r2SCAN+rVV10 run on vacuum-separated HfO2 (100) slab containing 8 cation planes and constructed from the antipolar orthorhombic structure (space group Pbca), indexing cell: 10.0 × 5.2 × 5.0 Å, adsorbates: none (remark: not checked against measurements) finished: effective coordination number in cation layer 1 (counted from the surface, mean of both faces) = 5.4, effective coordination number in cation layer 2 (counted from the surface, mean of both faces) = 6.8, effective coordination number in cation layer 3 (counted from the surface, mean of both faces) = 6.9, effective coordination number in cation layer 4 (counted from the surface, mean of both faces) = 6.9
r2SCAN+rVV10 run on free-standing (001) slab of polar orthorhombic (Pca21) Hf0.5Zr0.5O2 with 12 cation layers, (1×2) slab polarized along c, alternating planes of hafnium and zirconium, 1 O²⁻ per 53 Å² cell taken from the negative face and placed on the positive face (remark: not checked against measurements) finished: effective coordination number in cation layer 1 (counted from the polarization's positive face) = 4.8, effective coordination number in cation layer 2 (counted from the polarization's positive face) = 6.6, effective coordination number in cation layer 3 (counted from the polarization's positive face) = 6.9, effective coordination number in cation layer 4 (counted from the polarization's positive face) = 6.8, effective coordination number in cation layer 5 (counted from the polarization's positive face) = 6.8, effective coordination number in cation layer 6 (counted from the polarization's positive face) = 6.8
r2SCAN+rVV10 run on free-standing (010) slab of polar orthorhombic (Pca21) ZrO2 with 6 cation layers, polar along c, each face carrying 2 HCl per 27 Å² surface cell (remark: not checked against measurements) finished: effective coordination number in cation layer 1 (counted from the surface, mean of both faces) = 6.7, effective coordination number in cation layer 2 (counted from the surface, mean of both faces) = 6.8, effective coordination number in cation layer 3 (counted from the surface, mean of both faces) = 6.8